Computed values

[HSE12s] CaAg5Si [P4/mmm]: calculated Eg = 0.00 eV